DFT results

Task: estimate the r²SCAN result for NiRuSi₂Y (space group I4̄m2) (remark: metallic, and in good metals electrons carry most of the heat).
Answer: B/G ratio 1.68, P-wave velocity V_P 6.57 km s⁻¹, transverse wave speed c_T 3.79 km s⁻¹, average sound speed v_avg 4.20 km s⁻¹, T_D 501 K and minimal lattice thermal conductivity (k_min) 1.3 W/(m K)

Task: estimate the r²SCAN result for Al₃Nb₂Pd (space group P6₃/mmc).
Answer: R(450 nm) 52 %, R(550 nm) 54 %, R(633 nm) 54 % and R(650 nm) 54 %

Q: What does r²SCAN give for Au₂La₂Zn₁₅ (space group R3̄m)?
A: The lightness in the CIE L*a*b* color space is 85, the CIELAB a* (+ red, − green) is -1, the b* is 1 and the CIE 1976 a,b chroma is 2.

Q: What does r2SCAN+U give for FeGdKO₃ (space group Cmcm)?
A: The number of electrons in occupied 3d states per Fe atom is 6.2, the normalized first moment of the occupied Fe 3d projected density of states about the VBM is -3.33 eV, the number of electrons in occupied 2p states per O atom is 5.0 and the normalized first moment of the occupied O 2p projected density of states about the VBM is -2.86 eV.

Task: estimate the r²SCAN result for AuBa₂RhSr₆ (space group Fm3̄m).
Answer: relative change in magnetic moment per unit volumetric strain, (dM/M)/(dV/V) 2.96 and K 19.2 GPa

Task: estimate the r²SCAN result for C₅Ca₄Co₂Cr (space group C2/m).
Answer: Ca 3d partial density of states at the Fermi level per eV per Ca atom 0.16, Cr 3d partial density of states at the Fermi level per eV per Cr atom 0.61, Co 3d partial density of states at the Fermi level per eV per Co atom 0.69 and C 2p partial density of states at the Fermi level per eV per C atom 0.18

Task: estimate the r²SCAN result for Co₃Ni₂Pt₃ (space group Immm).
Answer: relative change in magnetic moment per unit volumetric strain, (dM/M)/(dV/V) 0.32 and K 215 GPa

Task: estimate the r²SCAN result for Cu₅HfSc₄ (space group P4/mmm).
Answer: K_0 102 GPa

Task: estimate the r²SCAN result for Ag₄Ba₃Sr₃ (space group Amm2).
Answer: distance between nearest silver atoms 2.92 Å, Sr–Ag nearest-neighbor distance 3.45 Å and Ba–Ag nearest-neighbor distance 3.52 Å

Q: What does r²SCAN give for B₄Ta₃Zr (space group Pmm2)?
A: The distance between nearest boron atoms is 1.86 Å, the Ta–B nearest-neighbor distance is 2.39 Å and the Zr–B nearest-neighbor distance is 2.48 Å.

Q: What does r²SCAN give for Sc2ZnSb (space group Amm2)?
A: The Zn–Sb nearest-neighbor distance is 2.74 Å and the Sc–Zn nearest-neighbor distance is 2.75 Å.

Task: estimate the r²SCAN result for BiNiSb (space group Pmn2₁).
Answer: D(E_F) 0.46 per eV per atom